Simulation summary

Crystal	Symmetry	Method	Result
Y2Co2AlSn3	Cm	r2SCAN	plasma frequency 3.09 eV; rms Fermi velocity 4.99 ×10⁵ m/s; resistivity times mean free path 27.0 ×10⁻¹⁶ Ω m²; lowest plasma frequency 2.26 eV; highest plasma frequency 3.69 eV; resistivity times mean free path along best axis 19.6 ×10⁻¹⁶ Ω m²
Ba3Ag4As4	Immm	r2SCAN+rVV10	plasma frequency 1.49 eV; rms Fermi velocity 4.13 ×10⁵ m/s; resistivity times mean free path 99.5 ×10⁻¹⁶ Ω m²; lowest plasma frequency 0.26 eV; highest plasma frequency 2.01 eV; resistivity times mean free path along best axis 57.0 ×10⁻¹⁶ Ω m²
Mn2NiSi	F-43m	r2SCAN	plasma frequency 3.67 eV; rms Fermi velocity 3.14 ×10⁵ m/s; resistivity times mean free path 12.8 ×10⁻¹⁶ Ω m²; spin polarisation of current -11 %
BiSc2WO8	Cmmm	r2SCAN	plasma frequency 2.79 eV; rms Fermi velocity 5.22 ×10⁵ m/s; resistivity times mean free path 35.0 ×10⁻¹⁶ Ω m²; lowest plasma frequency 0.15 eV; highest plasma frequency 3.56 eV; resistivity times mean free path along best axis 23.2 ×10⁻¹⁶ Ω m²